First-principles data

HSE06 run on ordered Ge0.7Si0.3 (No. 160), +1.6% biaxial strain in the (11-20) plane finished: computed energy band gap = 0.8 eV
r2SCAN+SOC run on PtZn2Ge (P63/mmc) finished: enthalpy of formation = -0.3 eV/atom
r2SCAN run on CrVO4-type aluminum orthophosphate finished: modulus of rigidity (Hill average) = 105.7 GPa, Hill-averaged Young's modulus = 252.5 GPa, Poisson's ratio (Voigt–Reuss–Hill average) = 0.194, longitudinal sound velocity vl (polycrystalline) = 8.909 km s⁻¹, vt (polycrystal) = 5.487 km s⁻¹ [lab value: AlPO4 (berlinite, P3121): shear modulus = 33 GPa (298 K, isotropic average, constant electric field); AlPO4 (α-quartz type, P3121): Poisson's ratio = 0.09 (298 K, Hill average from single-crystal constants, ultrasonic pulse), longitudinal speed of sound = 5.29 km/s (298 K, Hill average from single-crystal constants, ultrasonic pulse), transverse speed of sound = 3.55 km/s (298 K, Hill average from single-crystal constants, ultrasonic pulse)]
GFN1-xTB (tight binding) run on ordered InP0.6As0.4 (No. 44) finished: Debye temperature from elastic constants = 224.8 K
PBEsol run on ordered Sn0.5Si0.5O2 (No. 82), +4.5% biaxial strain in the (001) plane finished: lowest zone-centre optic mode frequency (negative when imaginary) = 111.6 1/cm
r2SCAN run on La2NiPd (No. 123) finished: enthalpy of formation = -0.5 eV/atom
PBEsol run on Sr4NiPtCu2P4 (No. 44), -2% biaxial strain in the (001) plane (remark: without LO-TO splitting) finished: highest phonon wavenumber at q = 0 (without LO–TO splitting) = 353 1/cm
PBEsol run on zinc(II) oxide (No. 216), +1.2% uniaxial strain along [001] finished: E_strain = 0.279 meV/atom, uniaxial stress σ (positive in tension) = 0.682 GPa
r2SCAN+D3(BJ)-ATM run on Na6OTe2 (No. 225) finished: average volume per atom = 24 A^3/atom
r2SCAN run on LaY3In4O12 (No. 6) finished: electron band mass = 0.40 m₀
WC run on In2SbTe (No. 123) finished: mean density of states in a window of roughly ±0.2 eV centred on EF = 0.339 states/eV per atom, ⟨vF⟩ = 9.878 10⁵ m/s
PBEsol run on Zn3CoN (P4/mmm), -1% uniaxial strain along [001] finished: lowest zone-centre optic mode frequency (negative when imaginary) = -157.0 1/cm
MACE-MPA-0 (machine-learned potential) run on LuTa2Ge2 (No. 139) finished: enthalpy of formation = -0.4 eV/atom
HSE06 run on zinc-blende GaSb (F-43m), +2.4% biaxial strain in the (111) plane finished: computed minimum direct energy gap = 0.364 eV [lab value: unstrained GaSb (sphalerite, F-43m): band gap = 0.68 eV (298 K)]
r2SCAN run on TiCoCuIn (No. 216) finished: mean density of states in a window of roughly ±0.2 eV centred on EF = 0.925 states/eV per atom, ⟨vF⟩ = 2.490 10⁵ m/s
HSE06 run on Al3P2As (No. 44), +1% biaxial strain in the (100) plane finished: computed minimum direct energy gap = 2.217 eV